Computed values

| crystal | case | functional | remark | thermodynamic threshold (T = 0 K) [eV] |
|---|---|---|---|---|
| gas-phase electron-impact dissociative ionization GeCl₃(OCH₂CF₃) + e⁻ → GeCl₂(OCH₂CF₃)⁺ (rearranged) + Cl + 2e⁻ | - | r2SCAN-D4//ωB97X-D3(BJ) | not checked against measurements | 11.72 |
| gas-phase dissociative electron attachment e⁻ + Ru(allyl)2(CO)2 → Ru(allyl)2(CO)⁻ + CO | - | B2GP-PLYP-D3(BJ)//ωB97X-D3(BJ) | not checked against measurements | 0.80 |
| gas-phase dissociative electron attachment e⁻ + Se(iPr)Cl → SeCl⁻ + iPr | - | ωB97M-V//ωB97X-D3(BJ) | not checked against measurements | 0.13 |
| the gas-phase dissociative electron attachment e⁻ + SiF4(thf) → SiF3(thf)⁻ (as loosely held pieces) + F | thf: tetrahydrofuran | ωB97M-V//ωB97X-D3(BJ) | not checked against measurements | 4.39 |
| gas-phase ion-pair formation e⁻ + ScEtCl2 → ScEtCl⁺ (rearranged) + Cl⁻ + e⁻ | - | ωB97M-V//ωB97X-D3(BJ) | not checked against measurements | 7.93 |
| electron-induced heterolytic dissociation Pt(CO)₂ → Pt(CO)⁻ + CO⁺ in the gas phase | - | PBE0-D3(BJ)//ωB97X-D3(BJ) | not checked against measurements | 15.03 |
| dissociative electron ionisation of isolated Ru(CO)(NH₃) (products: Ru(CO), NH₃⁺, 2 e⁻) | - | PBE0-D3(BJ)//ωB97X-D3(BJ) | not checked against measurements | 11.24 |
| SiF₂(OSiH₃) + F⁻ channel of DEA to gaseous SiF₃(OSiH₃) | - | PBE0-D3(BJ)//ωB97X-D3(BJ) | not checked against measurements | 3.55 |
| Ti(OH)₃ + Cl⁻ channel of DEA to gaseous TiCl(OH)₃ | - | ωB97M-V//ωB97X-D3(BJ) | not checked against measurements | 0.48 |
| AlBr₂ + I⁺ + 2e⁻ channel in the electron ionization of gas-phase AlBr₂I | - | CCSD(T)//ωB97X-D3(BJ) | not checked against measurements | 13.63 |
| gas-phase dissociative electron attachment e⁻ + YCl2(OiPr) → YCl2 + OiPr⁻ | - | B2GP-PLYP-D3(BJ)//ωB97X-D3(BJ) | not checked against measurements | 3.37 |
| the gas-phase dissociative electron attachment e⁻ + MoCl5(OMe2) → MoCl4(OMe2)⁻ + Cl | - | r2SCAN-D4//ωB97X-D3(BJ) | not checked against measurements | -0.38 |
| gas-phase dissociative ionization e⁻ + MoO2EtCl → Mo(O)EtCl + O⁺ + 2 e⁻ | - | PBE0-D3(BJ)//ωB97X-D3(BJ) | not checked against measurements; a ground state's spin is unsure | 20.17 |
| gas-phase dissociative ionization e⁻ + Hf(SMe)4 → Hf(SMe)3⁺ (rearranged) + SMe + 2 e⁻ | - | r2SCAN-D4//ωB97X-D3(BJ) | not checked against measurements | 10.06 |
| gas-phase ion-pair formation e⁻ + CH2=C=CH2 → CH2C≡CH⁺ + H⁻ + e⁻ | parent molecule: allene | r2SCAN-D4//ωB97X-D3(BJ) | not checked against measurements | 11.85 |
| dissociative electron ionization of gaseous SnH₂(C₂H₄) to SnH₂⁺ (as an ion–neutral complex), C₂H₄ and 2 electrons | - | r2SCAN-D4//ωB97X-D3(BJ) | not checked against measurements | 8.50 |
| SiFCl + F⁻ channel of DEA to gaseous SiF₂Cl | - | PBE0-D3(BJ)//ωB97X-D3(BJ) | not checked against measurements | 1.37 |
| electron-impact ion-pair formation from gas-phase SiFBr₂ giving SiBr₂⁺ and F⁻ | - | CCSD(T)//ωB97X-D3(BJ) | not checked against measurements | 10.55 |
| gas-phase ion-pair formation e⁻ + AlH3(OMe2) → AlH3⁻ + Me2O⁺ + e⁻ | - | r2SCAN-D4//ωB97X-D3(BJ) | not checked against measurements | 9.90 |
| electron-induced heterolytic dissociation AsH₂(SiH₃) → AsH₂⁻ + SiH₃⁺ in the gas phase | - | CCSD(T)//ωB97X-D3(BJ) | not checked against measurements | 9.58 |
| dissociative electron ionisation of isolated CoCl₂(NH₂) (products: CoCl₂, NH₂⁺, 2 e⁻) | - | CCSD(T)//ωB97X-D3(BJ) | not checked against measurements | 12.56 |
| IrOBr₃⁻ formation by electron attachment to gas-phase IrOBr₄ with loss of a neutral bromine atom | - | ωB97M-V//ωB97X-D3(BJ) | not checked against measurements | -2.94 |
| gas-phase dissociative electron attachment e⁻ + tBu-amd → CH3C(N)NC(CH3)3⁻ + tBu | parent molecule: the neutral radical of the N,N'-di-tert-butylacetamidinato ligand | B2GP-PLYP-D3(BJ)//ωB97X-D3(BJ) | not checked against measurements | 0.77 |
| electron-impact ion-pair formation from gas-phase NbBr₂ giving NbBr⁺ and Br⁻ | - | PBE0-D3(BJ)//ωB97X-D3(BJ) | not checked against measurements | 8.21 |
| gas-phase dissociative electron attachment e⁻ + Ge(SMe)4 → Ge(SMe)3 + SMe⁻ | - | r2SCAN-D4//ωB97X-D3(BJ) | not checked against measurements | 1.21 |
| gas-phase dissociative ionization e⁻ + ZnMe(NEt2) → ZnMe⁺ + NEt2 + 2 e⁻ | - | ωB97M-V//ωB97X-D3(BJ) | not checked against measurements | 10.31 |
| gas-phase dissociative ionization e⁻ + AlH2(NHMe) → AlH(NHMe) + H⁺ + 2 e⁻ | - | r2SCAN-D4//ωB97X-D3(BJ) | not checked against measurements | 17.07 |
| gas-phase dissociative electron attachment e⁻ + SiPh(OMe)3 → Si(OMe)3⁻ + Ph | - | PBE0-D3(BJ)//ωB97X-D3(BJ) | not checked against measurements | 3.11 |
| CF₃CHCH⁺ + F + 2e⁻ channel in electron ionization of gas-phase CF₃CH=CHF | parent molecule: (E)-1,3,3,3-tetrafluoropropene | ωB97M-V//ωB97X-D3(BJ) | - | 14.52 |
| gas-phase DI channel e⁻ + SF₄Br → 2e⁻ + SF₄⁺ + Br | - | r2SCAN-D4//ωB97X-D3(BJ) | not checked against measurements; a species has a lower, rearranged form; the neutral has a lower form | 11.13 |
| the gas-phase dissociative electron attachment e⁻ + SiF3(OSiH3) → SiF3 + SiH3O⁻ | - | B2GP-PLYP-D3(BJ)//ωB97X-D3(BJ) | not checked against measurements | 3.01 |
| gas-phase DI channel e⁻ + SnCl₂(OH)₂ → 2e⁻ + SnCl(OH)₂⁺ + Cl | - | B2GP-PLYP-D3(BJ)//ωB97X-D3(BJ) | not checked against measurements | 11.88 |